SiMe3F adsorbed on bare α-Al2O3(0001), 0.73 intact molecules per nm² by rev-vdW-DF2//r2SCAN+rVV10 (remark: not checked against measurements; at best metastable, as a reacted form is lower in r2SCAN+rVV10) -> adsorption energy E_ads (negative = exothermic) -1.23 eV
amorphous In-Ga mixed oxide with a molar In-to-Ga ratio of 1:1, Ga atom (bonded to 4 O; 3.58 Å from the defect) at an O vacancy (charge 0; the missing O was bonded to 1 In and 2 Ga; nearest metals Ga at 1.5 Å, Ga at 1.6 Å, In at 2.3 Å, In at 3.5 Å and Ga at 3.6 Å) by LAK on r2SCAN geometries (remark: such values missed their lab check; a learned potential made the glass; includes a lasting rearrangement of the glass; the sign means little, as η is near 1) -> NQCC C_Q for Ga-71 14.8 MHz
In dissolved interstitially in low-k organosilicate glass (SiCOH) with two CH3 groups for every three Si, charge q = +1, E_F − E_VBM = E_g/2, mean of the per-cell minimum-energy sites by r2SCAN (remark: not checked against measurements; the glass is a bond-switching model) -> formation energy with μ_In = E(bulk In) 0.83 eV, E_sol (ref. free In atom) -1.56 eV
gaseous TaO2F⁻, doublet, anion of: fluorodioxotantalum by ωB97X-D3(BJ) -> energy of zero-point vibrations 0.188 eV
La,Ce-codoped polar orthorhombic (Pca2_1) HfO2 with La on 12.5% and Ce on 6.25% of the cation sites and compensating vacancies on 3.12% of the O sites, zero stress, single Hf26La4Ce2O62 SQS cell, homogeneous polarization switching with polar and spacer layers interchanged by r2SCAN+rVV10 (remark: the polar phase is strongly distorted) -> V_TS per cation 35.22 Å³, calculated band gap (at the transition state) 2.10 eV
reaction Rh(CH2CHCH2)(CO)2(g) + Al(CH3)3(g) + 4/3 H2(g) → RhAl(s) + 11/9 CH3CHCH2(g) + 2 CO(g) + 7/3 CH4(g) by r2SCAN+rVV10//rev-vdW-DF2 (remark: this method missed its lab check, putting depositions too far uphill) -> reaction energy from total electronic energies -3.09 eV, reaction free energy at 200 °C with each gas at 1 bar -4.11 eV, reaction free energy at 300 °C with each gas at 1 bar -4.35 eV, reaction free energy at 400 °C with each gas at 1 bar -4.57 eV
rutile TiO2 with 1 Hf for Ti in 8 formula units, (110) film clamped to the lattice of MoO2, space group Cm, the ideal rutile cell's axes a ≤ b, single domain at 0 K and fixed strain by LDA (remark: the same calculation in r2SCAN+rVV10 missed its lab check; for one orientation of the dopants; the cell is polar, so this may be a frozen ferroelectric's response; undoped rutile TiO2 comes out much too soft) -> lowest eigenvalue of ε(0) 31.9, intermediate principal component of the diagonalized static dielectric tensor 67.3, largest principal static dielectric constant 77.1
gas-phase ion-pair formation e⁻ + WO(OMe) → W(OMe)⁺ + O⁻ + e⁻ by r2SCAN-D4//ωB97X-D3(BJ) (remark: not checked against measurements) -> thermochemical onset at 0 K 13.34 eV
bare (110) face of RuAl, surface Ru atom (bonded to 6 Al and 4 Ru, and to I of the adsorbate; level with the adsorbate-free surface's top heavy atom; one of 4 alike) beside intact adsorbed TiI4, surface coverage 1.00 nm⁻² by r2SCAN on r2SCAN+rVV10 geometries (remark: partly dissociated, with a bond stretched by over 18%; at best metastable, as a reacted form is lower) -> atoms-in-molecules (AIM) charge on Ru in the ground state -1.78 e, final-state Bader charge of Ru, including the core-hole charge -1.61 e, difference between the highest and lowest initial-state Ru 3d5/2 shifts of like atoms 0.17 eV
gaseous SiCl(NHMe), name: chloro(methylamido)silicon by ωB97X-D3(BJ) -> Si-Cl internuclear distance 2.105 Å, Si-N internuclear distance 1.698 Å, Cl-Si-N bond angle 98 °
O2 adsorbed on bare bixbyite In2O3(111), coverage 0.56 per nm², intact by r2SCAN+rVV10 -> net QTAIM charge of the adsorbate -0.03 e, vacuum energy level shift on adsorption -0.07 eV, adsorbate magnetic moment, Hirshfeld spin analysis, magnitude 1.94 Bohr magnetons
aqueous [Te(HPO4)(OH)5]⁻ ion, octahedral, singlet, ligand bound by 1 phosphoryl O, protonated at phosphoryl O; ligand, in any protonation state: phosphate by ωB97M-V/SMD//B3LYP-D4 with 12 explicit outer waters -> total IAO charge on the outer water molecules -0.15 e
SiIN(CH3)2 adsorbed on Si-terminated ZrSi2(021) (axes c < a < b) by r2SCAN+rVV10//rev-vdW-DF2 (remark: the same calculation in rev-vdW-DF2 missed its lab check) -> formation energy against CH4(g), NH3(g), SiH4(g), HI(g) and H2(g) -0.43 eV
initially bare β-Si3N4(10-10), after adsorbing 13.6 Cl per nm², reaction HCl(g) → Cl(surface) + 1/2 H2(g), 1.32 nm² cell by r2SCAN+rVV10 (remark: not checked against measurements; a rebuilt layer, which a real surface needn't reach) -> mean reaction energy between zero coverage and this coverage -0.02 eV
Bi5 cluster adsorbed on monolayer MoS2, lowest in energy among the heaped or upright isomers by r2SCAN+rVV10 (remark: the program warned about an electronic state) -> shortest Bi-Bi internuclear distance in the cluster 3.00 Å, d_min to surface S 3.40 Å, net Bader charge of the cluster 0.50 e, cluster net spin magnetic moment from Hirshfeld analysis 0.5 Bohr magnetons, metal–support adhesion energy of the whole cluster, with the free cluster held in its adsorbed shape (positive if bound) 1.19 eV
a-HfF4, reaction HfBr2* + 2 F* → Hf vacancy + HfF2Br2(g) at a top Hf atom (originally bonded to 6 F), periodic surface cell, 1.39 nm² in area by ωB97M-V//r2SCAN+rVV10 (remark: not checked against measurements; one site of one small amorphous model) -> energy required for desorption of the etch product 3.01 eV